{"compound": "CaAg", "space_group": "Cmcm", "system": "(010) surface, sites: 2", "method": "RPA, on RPBE's structures", "adsorption energy of CO in the RPA [eV]": -0.21}
{"compound": "LiRhAl2(111) slab", "space_group": "#225", "system": "sites: 2", "method": "RPA, on RPBE's structures", "adsorption energy of CO in the RPA [eV]": -0.66}